First-principles data

Calculations on NbRhBa₂O₆ (P6₃/mmc) (at T = 600 K) with DFT-r2SCAN yield a 50% thermal conductivity accumulation frequency at 100 nm grain size of 66 cm⁻¹ and a 90% thermal conductivity accumulation frequency at 100 nm grain size of 290 cm⁻¹.
Calculations on Zn₂Ge₂AsP₃ (C2) (at T = 300 K) with DFT-r2SCAN yield a 50% thermal conductivity accumulation frequency at 100 nm grain size of 75 cm⁻¹ and a 90% thermal conductivity accumulation frequency at 100 nm grain size of 160 cm⁻¹.